1. MoOCl4 adsorbed on bare Rh(111), coverage 1.01 per nm², intact: rev-vdW-DF2 (remark: at best metastable, as a reacted form is lower in r2SCAN+rVV10) shortest bond from adsorbate Mo to surface Rh 2.65 Å